Calculated properties

Within PET-OMat-S (machine-learned potential), IrRh2Al4 (Cmmm, #65) is found to have a bulk elastic modulus of 163 GPa. Within DFT-HSE06, HfZrTa2Si2 (I4mm, #107) is found to have a bulk elastic modulus of 172 GPa. CaMgLa2 (Fm-3m, #225) was studied in MACE-MPA-0 (machine-learned potential), where its bulk elastic modulus equals 31 GPa. Mg2RhAl3 (P63/mmc, #194) was studied in DFT-PBEsol, where its bulk elastic modulus equals 96 GPa. LiSb3O4Cl2 (Amm2) was studied in MACE-MPA-0 (machine-learned potential), where its bulk elastic modulus equals 37 GPa. Within DFT-PBEsol, Ta2Nb3Mn (R-3m, #166) is found to have a bulk elastic modulus of 205 GPa. Within DFT-PBEsol, ZrPt5Sb (P4/mmm, #123) is found to have a bulk elastic modulus of 198 GPa. Pt5Sn (P-62m, #189) was studied in HSEsol, where its bulk elastic modulus equals 260 GPa. Within PET-OMat-S (machine-learned potential), InGa4P2As3 (R3m, #160) is found to have a bulk elastic modulus of 62 GPa. Measurements on CdGeAs2 (I-42d) find a bulk modulus of 69.7 GPa. CdGeAs2 (P-4m2, #115) was studied in DFT-r2SCAN, where its bulk elastic modulus equals 60 GPa. Sc2Ti2SiGe (Imma, #74) was studied in DFT-PBEsol, where its bulk elastic modulus equals 107 GPa. Li3TaSSe3 (R3m, #160) was studied in PET-OMAD-S+D3(BJ) (machine-learned potential) (remark: doubtful: it relaxed to a cell whose proportions differ from the given one's by over 8%), where its bulk elastic modulus equals 12 GPa. NaHHfF6 (P1) was studied in DFT-PBEsol, where its bulk elastic modulus equals 16 GPa. Within DFT-PBEsol, BaIn2AgZn (I4mm) is found to have a bulk elastic modulus of 50 GPa. Within PET-OMat-S (machine-learned potential), Cs3Na3P2 (R-3m) is found to have a bulk elastic modulus of 11 GPa. Zr5AlC2 (P-6m2, #187) was studied in PET-OMAD-S (machine-learned potential), where its bulk elastic modulus equals 107 GPa. IrNiSi (P42/mmc, #131) was studied in DFT-HSE06, where its bulk elastic modulus equals 237 GPa. Within MACE-MPA-0 (machine-learned potential), Ca3MoO6 (C2/m, #12) is found to have a bulk elastic modulus of 107 GPa. Within MACE-MPA-0 (machine-learned potential), ordered Ti0.5Hf0.5Zn2 (F-43m, #216) is found to have a bulk elastic modulus of 110 GPa. Within PET-OMAD-S (machine-learned potential), TaSiC2 (P63mc, #186) is found to have a bulk elastic modulus of 200 GPa. Sn3AsO4F3 (R3) was studied in DFT-PBEsol, where its bulk elastic modulus equals 12 GPa. BaCaLa2Au (P4/mmm, #123) was studied in PET-OMAD-S (machine-learned potential), where its bulk elastic modulus equals 37 GPa. Within DFT-PBEsol, Ca2LaNbO6 (R-3, #148) is found to have a bulk elastic modulus of 130 GPa. Within DFT-HSE06, SrZn2AlGe (I4mm) is found to have a bulk elastic modulus of 57 GPa. Within DFT-PBEsol, YTiNi4Ga2 (P-6m2) is found to have a bulk elastic modulus of 134 GPa. Within PET-OMAD-S (machine-learned potential), Ga2Al2P3Sb (C2, #5) is found to have a bulk elastic modulus of 72 GPa. MgAg2Se4 (I41/a, #88) was studied in DFT-HSE06, where its bulk elastic modulus equals 50 GPa. Nb3Mo2Co (P4/mmm, #123) was studied in DFT-HSE06, where its bulk elastic modulus equals 223 GPa. ZrSn2Te6 (P-31m) was studied in r2SCAN+rVV10 (remark: doubtful: it relaxed to a cell whose proportions differ from the given one's by over 8%), where its bulk elastic modulus equals 30 GPa. Within MACE-MPA-0 (machine-learned potential), ScInAl2N4 (P2/m) is found to have a bulk elastic modulus of 212 GPa. Zn4InHg3Al4 (I4mm) was studied in PET-OMAD-S (machine-learned potential), where its bulk elastic modulus equals 62 GPa. Within DFT-PBEsol, La2Cu2GeSn (P-6m2, #187) is found to have a bulk elastic modulus of 79 GPa.